First-principles data

Formula; Space group; Case; Functional; Remark; ΔE_f [eV/atom]
SnZn₂Pt₃; P3̄m1; -; r2SCAN; -; -0.44
NaRbLa2O4; P-6m2; -; MACE-MPA-0 (machine-learned potential); -; -2.75
Al₂Co₃Si; P4/mmm; spins ferromagnetic; r2SCAN; -; -0.52
zinc titanium nitride; I4₁/amd; -; RPA@r²SCAN; -; -0.81
HfZrRu2N4; P3m1; -; r²SCAN+D3(BJ); doubtful: it includes the strain energy of another functional's geometry; -0.70
Mn₂La₂CGe₂; C2/m; -; PBEsol; -; -0.54
CuLi₃F₆; R3; -; SevenNet-0 (machine-learned potential); -; -2.31
BaSr2Cu4; Immm; -; PBEsol; -; 0.01
PtNi₂Ti; P4/mmm; -; r2SCAN; doubtful: it includes the strain energy of another functional's geometry; -0.65
Ga₅N₂PBi₂; R3m; -; PET-MAD-S 1.6 (machine-learned potential); -; -0.05
SnAlAuSe₄; I4̄; -; r2SCAN; -; -0.51
barium rhodate; P6₃/mmc; -; MACE-MPA-0 (machine-learned potential); -; -1.76
Al₄Co₃; I4/mmm; -; r2SCAN; -; -0.34
Pt2SeS; P4/mmm; -; RPA@r²SCAN; -; 0.02
Sn₄Ge₂S₃Te₃; P3m1; -; mBEEF; doubtful: it includes the strain energy of another functional's geometry; -0.16
Sn₃Bi₄O₁₂; I4/mmm; -; r²SCAN+D3(BJ); -; -1.50